Computed values

[PBE] PtCoFe (space group P3m1, no. 156), on the lattice of FeCoNi: mean density of states in a window of roughly ±0.2 eV centred on E_F = 1.254 states/eV per atom, average Fermi velocity = 3.164 10⁵ m/s, electron spin polarization in an energy window around E_F = 21.34 %, maximum spin magnetic moment on a single atom = 1.974 μB
[PBEsol] PbCa₃ (space group Pm3̄m, no. 221), +1.6% uniaxial strain along [001], other dimensions held (remark: doubtful): mean density of states in a window of roughly ±0.2 eV centred on E_F = 0.293 states/eV per atom
[BLYP] hexagonal InNi₂ (remark: doubtful: the average over energy may be far from the value at the Fermi level itself, and can even change the other way): mean density of states in a window of roughly ±0.2 eV centred on E_F = 0.640 states/eV per atom
[rSCAN] MoTiSr₂O₆ (space group I4/m, no. 87): mean density of states in a window of roughly ±0.2 eV centred on E_F = 0.348 states/eV per atom, electron spin polarization in an energy window around E_F = 50.59 %
[r2SCAN] AuCo₂ (space group P6₃/mmc, no. 194), at 6 GPa: mean density of states in a window of roughly ±0.2 eV centred on E_F = 0.796 states/eV per atom, electron spin polarization in an energy window around E_F = -69.69 %, maximum spin magnetic moment on a single atom = 2.038 μB
[PBEsol] La2Ni2I (space group P-6m2), -2.25% biaxial strain in the (11-20) plane: mean density of states in a window of roughly ±0.2 eV centred on E_F = 0.933 states/eV per atom, strain-induced change in total energy = 5.411 meV atom⁻¹
[PBE] Pb₄Sr₃Ba (space group Cm, no. 8), +0.5% biaxial strain in the (001) plane: mean density of states in a window of roughly ±0.2 eV centred on E_F = 0.459 states/eV per atom, strain-induced change in total energy = 0.313 meV atom⁻¹, average in-plane stress (tensile positive) = 0.301 GPa
[PBE] Ga₃PbCo₃Mn (space group R3, no. 146) (remark: doubtful): mean density of states in a window of roughly ±0.2 eV centred on E_F = 0.344 states/eV per atom, electron spin polarization in an energy window around E_F = -21.27 %
[LAK] ε-SnAg₃, +2.25% uniaxial strain along [100]: mean density of states in a window of roughly ±0.2 eV centred on E_F = 0.262 states/eV per atom
[GFN1-xTB (tight binding)] Ge₃PbC₄ (space group P3m1, no. 156) (remark: doubtful: it relaxed to a cell whose proportions differ from the given one's by over 8%): mean density of states in a window of roughly ±0.2 eV centred on E_F = 0.512 states/eV per atom
[LAK] MoPt2-type Pt₂V: mean density of states in a window of roughly ±0.2 eV centred on E_F = 0.630 states/eV per atom, average Fermi velocity = 5.049 10⁵ m/s
[rev-vdW-DF2] WVN₂ (space group Imm2, no. 44): mean density of states in a window of roughly ±0.2 eV centred on E_F = 0.506 states/eV per atom, average Fermi velocity = 3.977 10⁵ m/s
[PBE] Ni₂CoSi₆ (space group P3̄m1, no. 164), -0.75% biaxial strain in the (0001) plane: mean density of states in a window of roughly ±0.2 eV centred on E_F = 0.195 states/eV per atom, strain-induced change in total energy = 1.642 meV atom⁻¹, average in-plane stress (tensile positive) = -2.545 GPa
[PBE] GePb2 (space group I-4m2): mean density of states in a window of roughly ±0.2 eV centred on E_F = 0.322 states/eV per atom, Voigt–Reuss–Hill shear modulus = 10.25 GPa, E_Hill = 27.73 GPa, c11 = 42.64 GPa, c12 = 24.58 GPa, c13 = 27.32 GPa
[PBEsol] niobium subcarbide (Nb₂C) (space group P3̄m1, no. 164): mean density of states in a window of roughly ±0.2 eV centred on E_F = 0.476 states/eV per atom, average Fermi velocity = 3.006 10⁵ m/s, ħω_p (directional average) = 3.185 eV, ω_p (basal plane) = 3.158 eV, ω_p ∥ c = 3.237 eV, ρ_0λ averaged over transport directions = 19.56 10⁻¹⁶ Ω m²
[LDA] GaSbP₆ (space group R3m, no. 160), -2% biaxial strain in the (0001) plane: mean density of states in a window of roughly ±0.2 eV centred on E_F = 0.218 states/eV per atom